Computed values

Formula & Space group & System & Method & Remark & Formation energy [eV/atom] & expt. \\
\hline
tetragonal Cu$_3$ScY$_2$ & P4/mmm, no. 123 & - & SevenNet-l3i5 (machine-learned potential) & - & -0.26 & - \\
rhombohedral Sc$_4$SbAs$_3$O$_{12}$ & R3m, no. 160 & - & r²SCAN & - & -2.55 & - \\
tetragonal AlZn$_2$La$_3$ & P4/mmm, no. 123 & - & BEEF-vdW & doubtful: it includes the strain energy of another functional's geometry & -0.35 & - \\
Sr6PtBi2 & P-62m & - & PET-OMat-S (machine-learned potential) & - & -0.69 & - \\
monoclinic ordered Hf$_{0.5}$Zr$_{0.5}$SSe & P2$_1$/m, no. 11 & - & rVV10 & - & -1.50 & - \\
Ta3VW4 & P4/mmm & - & r²SCAN & - & -0.07 & - \\
MoTi$_2$S$_6$ & - & 2D form & SCAN & - & -1.14 & - \\
tetragonal AgRbC$_2$ & P4/mmm, no. 123 & - & r2SCAN+rVV10 & - & 0.33 & - \\
monoclinic InRuO$_4$ & P2/c, no. 13 & - & MACE-MPA-0 (machine-learned potential) & not the ground state & -1.28 & - \\
tetragonal NbTi$_4$Ge$_3$ & I4/mcm, no. 140 & - & PET-OMAD-S (machine-learned potential) & - & -0.70 & - \\
trigonal MnTiSr$_2$Se$_6$ & P$\bar{3}$m1, no. 164 & - & PET-OMat-S (machine-learned potential) & - & -1.20 & - \\
SrSiO3 & R-3m & - & SevenNet-l3i5+D3(BJ) (machine-learned potential) & - & -2.93 & SrSiO3 (C2/c): formation enthalpy -1633.9 kJ/mol, or -3.3868 eV/atom (298 K) \\
orthorhombic Zn$_6$AgPt$_5$ & Cmmm, no. 65 & - & HSE06 & doubtful: it includes the strain energy of another functional's geometry & -0.62 & - \\
monoclinic AcCN$_2$F & P2$_1$/m, no. 11 & - & r²SCAN & - & -1.95 & - \\
cubic Y$_2$C & Fd$\bar{3}$m, no. 227 & - & MACE-MPA-0 (machine-learned potential) & - & -0.34 & - \\
tetragonal Cu$_3$Ag & P4/nmm, no. 129 & - & r²SCAN & - & 0.05 & - \\